DFT results

Formula  Symmetry  Case  Method  Result
delafossite copper(I) gallium oxide(11-20)  R-3m  CuGaO2 termination above CuGaO2  r²SCAN  specific surface energy 1.2 J/m^2
monoclinic MoLa2O6  P2_1/c  La(i) diffusion, ion charge: 3, path: the easiest  HSE06 on a learned potential's paths  migration barrier 1.31 eV